Simulation summary

## bixbyite In₂O₃, manganese on the indium site, C2-symmetric In site, charge +1, 3 unpaired electrons
r2SCAN meta-GGA results
off-centre shift of manganese relative to the lattice site: 0.04 Å